DFT results

We ran DFT (r2SCAN) on a sheet of Hf2Ti2Se7Te [Pm] (2 layers) (remark: doubtful) and found that its work function is 5.33 eV.

When the (11-20) Sr3SSe2 surface [P-3m1, trigonal] (film thickness 6.5 Å) is calculated with DFT-PBEsol, the electron affinity is 2.57 eV.